Calculated properties

crystal  space group  theory  remark  result
Y2CO  R-3m  BEEF-vdW  doubtful: the average over energy may be far from the value at the Fermi level itself, and can even change the other way  density of states within about 0.4 eV of the Fermi level 0.235 states/eV per atom
La$_2$In$_2$O$_2$Se$_3$S  Pmc2$_1$, orthorhombic  optB88-vdW  doubtful: it includes the strain energy of another functional's geometry  formation energy -1.8 eV/atom
CaAlF6  Fm-3m  r²SCAN  -  lattice constant a 8.072 Å; density 2.287 g/cm³; mean distance to the nearest neighbour 1.848 Å; shortest distance from Ca to its first shell of neighbours 2.244 Å; longest distance from Ca to its first shell of neighbours 2.244 Å
NbMo$_2$  Fmmm, orthorhombic  GGA-PBEsol  without LO-TO splitting  highest zone-center phonon frequency 238 cm-1